Computed values

Crystal & Space group & Case & Theory & Remark & Result & experimental value \\
\hline
rhombohedral InO4RbZn2 & R-3m, No. 166 & temperature: 300, mass of: Rb, mass: 39.1 & Boltzmann equation in r2SCAN, with Rb's mass set to 39.1 & - & share of the lattice thermal conductivity that is tunnelling between modes at 300 K by the Boltzmann equation in r2SCAN, with one element's mass changed 2.08 %; share of the heat-carrying phonons' scattering that is by four-phonon collisions at 300 K by the Boltzmann equation in r2SCAN, with one element's mass changed 6.4 %; free path beyond which half of the heat is carried at 300 K by the Boltzmann equation in r2SCAN, with one element's mass changed 37.7 nm; lattice thermal conductivity along a at 300 K by the Boltzmann equation in r2SCAN, with one element's mass changed 15.23 W/(m K); lattice thermal conductivity along b at 300 K by the Boltzmann equation in r2SCAN, with one element's mass changed 15.23 W/(m K); lattice thermal conductivity along c at 300 K by the Boltzmann equation in r2SCAN, with one element's mass changed 7.83 W/(m K) & - \\
monoclinic CaDy16HfS19Se8 & Cm, No. 8 & - & HSE06 & 4f levels left out & calculated band gap 1.0 eV & - \\
orthorhombic S4Sc3 & Cmmm, No. 65 & - & r2SCAN & - & volume 20 Å³ per atom & - \\
trigonal LaNb6O12Sc & P-31m, No. 162 & - & r2SCANh, of the electrons alone, at long wavelengths & - & birefringence 1.101; refractive index 2.903 & - \\
LiCu3 & Pm-3m & (100) surface & r2SCAN & - & surface energy 1.3 J/m² & - \\
trigonal CaF6U & P31m, No. 157 & - & r2SCAN+U & the magnetic order is undecided & largest atomic moment 1.65 μB; magnetisation 0.23 T; lead of parallel spins over the best other order 0.0 meV per magnetic atom & - \\
orthorhombic RuSiTa & Pnma, No. 62 & - & optB86b-vdW & - & net magnetic moment 0.0 μB per atom & - \\
cubic Ba3N4W & I-43m, No. 217 & - & G0W0@r2SCAN & - & calculated least direct gap by G0W0, before the exciton 3.00 eV & - \\
trigonal Nb13ScZr & P3m1, No. 156 & - & a learned potential, on a structure that the potential relaxed and DFT didn't & - & volume by a learned potential, on a structure that it relaxed and DFT didn't 18.38 Å³ per atom; formation energy by a learned potential, on a structure that it relaxed and DFT didn't 0.067 eV per atom; energy above rivals by a learned potential, on a structure that it relaxed and DFT didn't 70 meV per atom & - \\
orthorhombic LaSTe2 & Cmcm, No. 63 & - & r2SCAN+rVV10 & - & spin polarisation of the current, negative for the minority spin 0.00 %; root-mean-square Fermi velocity 16.86 10⁵ m/s; lowest plasma frequency of any direction 0.23 eV; resistivity times mean free path 19.8 10⁻¹⁶ Ω m²; resistivity times mean free path, along the best axis 13.1 10⁻¹⁶ Ω m²; highest plasma frequency of any direction 7.95 eV & - \\
rhombohedral Mn6O12W(11-20) slab & R-3, No. 148 & - & r2SCAN & - & surface energy 0.6 J/m² & - \\
tetragonal Cu2LuO4 & I4_1/a, No. 88 & - & r2SCAN+U & - & largest atomic moment 0.64 μB & - \\
tetragonal B15CaH2Nd2 & I4/mmm, No. 139 & - & r2SCAN, for the best-conducting or the mean polarisation & - & energy of the lowest plasmon for the best-conducting or the mean polarisation 1.78 eV & - \\
orthorhombic F2OS(201) slab & Pmn2_1, No. 31 & - & r2SCAN+rVV10 & - & surface energy 0.2 J/m² & - \\
Mg4RhPd & P4/nbm & - & r2SCAN & - & phonon-limited resistivity at 300 K along the best direction in r2SCAN, with any correction for spin-orbit coupling 4.97 μΩ cm & - \\
rhombohedral BeOsPt7Si3(12-32) slab & R3m, No. 160 & - & r2SCAN & - & surface energy 2.1 J/m² & - \\
orthorhombic Al5HfSiTi & Pmm2, No. 25 & - & r2SCAN & - & bulk modulus 120 GPa & - \\
hexagonal ordered Zr0.5Ti0.5B2 & P6/mmm, No. 191 & - & r2SCAN & - & density 5.37 g/cm³; energy above competing phases 19 meV/atom; cohesive energy 6.93 eV/atom; states at Fermi level 0.11 per eV per atom & - \\
trigonal BO4V & P3_121, No. 152 & - & r2SCAN+U & - & formation energy -2.4 eV per atom & - \\
rhombohedral Co3CuNi3Si14 & R3, No. 146 & - & r2SCAN & - & density 5.00 g/cm³; energy above competing phases 34 meV/atom; cohesive energy 4.97 eV/atom; states at Fermi level 0.12 per eV per atom & - \\
orthorhombic-I O2Ti & - & - & HSE06+D3 & - & formation energy -3.1 eV per atom & O2Ti (phase not stated): formation enthalpy = -944.7 kJ/mol, or -3.264 eV/atom (298 K) \\
Sc3ZrH4S2 & P3m1 & - & PBEsol & - & net magnetic moment 0.0 μB per atom & - \\
cubic CoNi6Pd & Fm-3m, No. 225 & - & PBEsol & - & phonon-limited resistivity at 300 K along the best direction 2.37 μΩ cm; mean spin polarisation of a current that phonons alone scatter 88 %; size of the mean spin polarisation of a current that phonons alone scatter 88 %; largest spin polarisation along any direction of a current that phonons alone scatter 88 % & - \\
monoclinic CdLi4P2 & Cc, No. 9 & - & r2SCAN+rVV10 & - & volume 16 Å³ per atom & - \\
cubic Be2NiRu & Fm-3m, No. 225 & - & r2SCAN & - & net magnetic moment 0.0 μB per atom & - \\
NaCuAl2Te4 & P21/m & - & r2SCAN+rVV10 & - & net magnetic moment 0.0 μB per atom & - \\
CoV2Se4 & C2/m & - & Boltzmann equation in r2SCAN & without scattering by spins & ratio of the best direction's lattice thermal conductivity to the worst's at 300 K by the Boltzmann equation in r2SCAN 1.58; lattice thermal conductivity in its worst direction at 300 K by the Boltzmann equation in r2SCAN 2.70 W/(m K); mean lattice thermal conductivity at 300 K by the Boltzmann equation in r2SCAN 3.64 W/(m K) & - \\
VFeCoBe & F-43m & - & HSE06 & - & calculated band gap 1.2 eV & - \\
tetragonal BeS & P4_2/mnm, No. 136 & - & r2SCAN+rVV10 & - & volume 15 Å³ per atom & - \\
tetragonal O3PdZn2 & P4_2/mmc, No. 131 & - & r2SCAN & - & bulk modulus 159 GPa & - \\
OsBeSi & Fdd2 & - & r2SCAN & - & formation energy -0.5 eV per atom & - \\
monoclinic FO2W & C2/c, No. 15 & - & r2SCAN+U & - & volume 15 Å³ per atom & - \\